Computed values

[r²SCAN on r²SCAN+rVV10 geometries] free-standing rs-MgO(100) (bulk space group Fm-3m, thickness of 7 cation layers), 3×3 cell, bare, doped with 1 Ca for Mg per 79 Å² cell, dopants in the middle layers (remark: not checked against measurements): solution energy (taking up rock-salt CaO and giving off rock-salt MgO) = 1.159 eV per Ca, vacuum-level step change abs(ΔE_vac(doped) − ΔE_vac(undoped)) = 0.00 eV